First-principles data

r2SCAN run on Sr3Sc2Si3O12 in Ia-3d finished: magnetic moment = 0.00 μB per atom
r²SCAN+rVV10 run on Cs2PtO2 in I4/mmm finished: magnetic moment = 0.00 μB per atom
r2SCAN run on Pd2CuB in Pnma finished: magnetic moment = 0.00 μB per atom
HSE06 run on BSe (boron monoselenide) in R-3m finished: magnetic moment = 0.00 μB per atom